Calculated properties

initially bare Mo(110), then modified (added S: 7.2 per nm²), recoil ejection of MoS from the surface, kick along the outward normal to the group MoS as a whole with ligands that it shared with its neighbours, which has 10 Mo-Mo, 1 Mo-S and 3 S-Mo bonds to the surface and whose Mo lies 1.72 Å below the highest atom, 0.84 nm² cell at 0 K, one trajectory after a recoil of 11.58 eV by r2SCAN molecular dynamics → m(MoS) within the atomic spheres at t = 13.98 fs 0.00 μB, m(MoS) within the atomic spheres at t = 27.99 fs 0.00 μB, m(MoS) within the atomic spheres at t = 43.03 fs 1.73 μB, m(MoS) within the atomic spheres at t = 60.42 fs 2.12 μB, m(MoS) within the atomic spheres at t = 84.27 fs 2.83 μB, m(MoS) within the atomic spheres at t = 108.74 fs 2.89 μB